First-principles data

formula & system & theory & remark & minimum Zr–O bond length [angstrom] & distance from Zr to its farthest bonded O neighbor [angstrom] & surface–adsorbate Zr–N bond length [angstrom] \\
\hline
clean monoclinic ZrO$_2$($\bar{1}$11) surface & surface Zr atom (bonded to 6 O, and to N of the adsorbate; 0.8 Å below the adsorbate-free surface's top heavy atom) beside reacted Ta(NtBu)(NEt2)3 (split into C12H29N3Ta (on O and Zr) and C4H10N (on Zr)), coverage 0.56 per nm² & r2SCAN+rVV10 & other products may be lower & 2.09 & 2.31 & 2.54 \\